Computed values

With scalar-relativistic PBE0, we obtain for the isolated neutral Ti–I diatomic system (lowest electronic state found, head-on collision, by centre-of-mass energy) (remark: not checked against measurements) an apsis of the collision at 1000 eV of 0.613 angstrom and an apsis of the collision at 3000 eV of 0.4277 angstrom. With r2SCAN on HSE06 geometries, we obtain for the Ga<sub>Si</sub>-H<sub>i</sub> associate in alpha-quartz silica (space group P3<sub>2</sub>21) (charge +1, spin 1/2, about C1 symmetry, nucleus: Ga with 4 O at 1.74 to 1.92 Å, part of the defect, 1.91 Å from the atom with the most spin) (remark: HSE06, which gave the structure, may spread the hole too far; the isotropic part lacks core polarization; in a test radical the isotropic part was over 25% off the all-electron value) an A<sub>iso</sub>(⁶⁹Ga) of -92.6 MHz and a ⁶⁹Ga anisotropic hyperfine parameter b (A∥ = a + 2b) of 2.10 MHz.